Compound, Space group, Functional, Static dielectric constant κ
AlAsO₃, #148, r²SCAN0, 6.1
Mg2CdSe3, Cc, r²SCANh, 7.4
Na₃Lu(PO₄)₂, #58, r²SCAN0, 13.7
cubic In₂Ge₂O₇, -, HSE06, 21.4